- nickel orthosilicate spinel (111) surface, terminated by half a plane of Ni over 4 O: r2SCAN+U displacement of surface nickel atoms away from the middle of the slab -0.43 Å
- V6ZnAl5 (011) surface (space group Immm), terminated by half a plane of Zn over V: r2SCAN displacement of surface zinc atoms away from the middle of the slab -0.20 Å
- RbYS2 (space group R-3m), (0001) surface, ending in half a plane of Rb over S: r2SCAN+rVV10 displacement of surface rubidium atoms away from the middle of the slab -0.32 Å
- lithium tetrabromogallate (LiGaBr4) (space group P2_1/c), (13-3) surface, terminated by 0.5 Br (out of LiGaBr4) over half a plane of LiGaBr4, LiGaBr3.5 (out of LiGaBr4) and LiGaBr4: r2SCAN+rVV10 displacement of surface bromine atoms away from the middle of the slab -0.15 Å